First-principles data

HfTaSi₂C₄ (P3m1, trigonal)
functional: r²SCAN
R(589 nm): 26.12 %
real part of the complex refractive index at 589 nm: 2.767
absorption index k at 589 nm: 0.889
real part of the complex refractive index at 193 nm: 2.769
absorption index k at 193 nm: 2.127

hafnium germanate (HfGeO₄) (Cmmm, orthorhombic), -3.6% biaxial strain in the (100) plane, other dimensions held
functional: HSE06+BSE
R(589 nm): 12.15 %
real part of the complex refractive index at 589 nm: 2.070

HfV₂WO₁₀ (P4, tetragonal), at 10 GPa
functional: GGA-PBEsol
remark: doubtful: two programs disagree under PBEsol
R(589 nm): 21.92 %
absorption index k at 193 nm: 1.379

Sr₄Ti₄O₁₁ (Amm2, orthorhombic)
functional: r²SCAN
R(589 nm): 12.15 %
real part of the complex refractive index at 589 nm: 1.865
absorption index k at 589 nm: 0.533
real part of the complex refractive index at 193 nm: 1.710
absorption index k at 193 nm: 0.939

Zr₂InGe (P4/mmm, tetragonal), on the lattice of Ti2InGe
functional: GGA-PBEsol
R(589 nm): 63.92 %
real part of the complex refractive index at 589 nm: 2.692
absorption index k at 589 nm: 4.027
real part of the complex refractive index at 193 nm: 1.608
absorption index k at 193 nm: 2.694

pyrite-type palladium disulfide, at 4 GPa
functional: r²SCAN
R(589 nm): 21.92 %
real part of the complex refractive index at 589 nm: 2.375
real part of the complex refractive index at 193 nm: 1.921
absorption index k at 193 nm: 1.248

HfZrTaSe₆ (R3, rhombohedral)
functional: r2SCAN+D3(BJ)
R(589 nm): 41.63 %
real part of the complex refractive index at 589 nm: 2.786
absorption index k at 589 nm: 2.181
real part of the complex refractive index at 193 nm: 2.054
absorption index k at 193 nm: 2.178

Hf₂Ni₄ZnGa (P3̄m1, trigonal), +1.6% uniaxial strain along [1-100], other dimensions held
functional: GGA-PBEsol
R(589 nm): 47.18 %
real part of the complex refractive index at 589 nm: 2.720
absorption index k at 589 nm: 2.600
real part of the complex refractive index at 193 nm: 1.304
absorption index k at 193 nm: 2.257

Ba₂CdSeO₆ (Fm3̄m, cubic)
functional: GW (G₀W₀@r2SCAN)
R(589 nm): 14.16 %
real part of the complex refractive index at 589 nm: 2.207
absorption index k at 589 nm: 0.018
real part of the complex refractive index at 193 nm: 2.252
absorption index k at 193 nm: 0.249

In₅GeS₄ (I4/m, tetragonal), on the lattice of Sc5GeS4
functional: GGA-PBEsol
R(589 nm): 31.91 %
real part of the complex refractive index at 589 nm: 2.533
absorption index k at 589 nm: 1.549
real part of the complex refractive index at 193 nm: 1.213
absorption index k at 193 nm: 2.440

Cu₃AgIn₅ (I4̄m2, tetragonal)
functional: GGA-PBEsol
R(589 nm): 73.20 %
real part of the complex refractive index at 589 nm: 1.995
absorption index k at 589 nm: 4.562
real part of the complex refractive index at 193 nm: 0.607
absorption index k at 193 nm: 1.709

FePdAs (P4/nmm, tetragonal), on the lattice of FePdP
functional: r²SCAN
R(589 nm): 51.36 %
real part of the complex refractive index at 589 nm: 2.983
absorption index k at 589 nm: 2.944
real part of the complex refractive index at 193 nm: 2.042
absorption index k at 193 nm: 1.724